First-principles data

Nb2V3Ge [R-3m], (01-15) surface | PBEsol | surface energy 2.55 J/m²
Mo6Co5Si7 [#63], (0 0 1) slab, spin-restricted | r²SCAN | surface energy 1.98 J/m²
AlSiTe3 [P-31m], (0001) surface | r²SCAN | surface energy 0.03 J/m²
orthorhombic Mn2B, (1 0 1) slab | r²SCAN | surface energy 2.57 J/m²
Ti5B4S3 [P-6m2], (10-15) surface | PBEsol | surface energy 2.22 J/m²
MgHfIrAl [#216], (1 1 0) slab | r²SCAN | surface energy 1.75 J/m²
ordered Cd0.75Zn0.25Te [#215], (1 0 0) slab | r2SCAN+rVV10 | surface energy 0.47 J/m²
Cs3AgI2 [#164], (10-10) slab | r²SCAN | surface energy 0.15 J/m²
TaRhCu [Pnma], (210) surface | r²SCAN | surface energy 2.16 J/m²
Na4MgWO6 [P-1], (10-1) surface | r2SCAN+rVV10 | surface energy 1.02 J/m²
V2GaC [P63/mmc], (10-10) surface | r²SCAN | surface energy 2.09 J/m²
C5H4 [I-42m], (310) surface | r2SCAN+rVV10 | surface energy 0.19 J/m²
GaSbS3 [#62], (0 0 1) slab | r2SCAN+rVV10 | surface energy 0.18 J/m²
bcc Fe [#229], (4 1 1) slab | r²SCAN | surface energy 2.58 J/m² [observed: Fe (Im-3m): mean surface energy 2.1 J/m² (generally measured just below the melting point)]
Li2PtCu [#225], (2 1 1) slab | r²SCAN | surface energy 0.98 J/m²
Ti2GaB2 [P-6m2], (10-12) surface | r²SCAN | surface energy 2.48 J/m²
NO2 [P-1], (010) surface | r2SCAN+rVV10 | surface energy 0.18 J/m²
NdTh2Sb3Te [#9], (1 3 0) slab | r2SCAN+rVV10 | surface energy 1.06 J/m²
Fe2Pd3CuAl6 [#123], (1 1 1) slab | r²SCAN | surface energy 1.68 J/m²
V2Sn [#139], (2 1 1) slab | r²SCAN | surface energy 1.76 J/m²
Mn3B4 [#71], (1 5 0) slab | r²SCAN | surface energy 2.49 J/m²
V6Sn2C [#164], (21-30) slab | PBEsol | surface energy 1.88 J/m²
Ni2FeOsO6 [#146], (10-14) slab | r2SCAN+U (remark: may be polar) | surface energy 1.49 J/m²
MnAlSi [Pnma], (013) surface, no spin | r²SCAN | surface energy 2.39 J/m²
antiperovskite Fe3PtN, (2 1 1) slab | r²SCAN | surface energy 1.98 J/m²
CaSiO3 [#11], (1 1 -1) slab | r²SCAN | surface energy 0.52 J/m²
BaY2Te4 [#62], (1 0 0) slab | r²SCAN | surface energy 0.42 J/m²
Sr3Ca3Al4Te2O18 [P321], (10-12) surface | r²SCAN | surface energy 1.40 J/m²
MoC [#109], (1 0 3) slab | r²SCAN | surface energy 3.48 J/m²
V2FeCo [#225], (1 1 0) slab | r2SCAN+rVV10 | surface energy 2.85 J/m²
RbAgNiF6 [#216], (1 1 0) slab | r2SCAN+U | surface energy 0.67 J/m²
Sc4MnCo6Si [#164], (01-12) slab | r2SCAN+rVV10 | surface energy 2.18 J/m²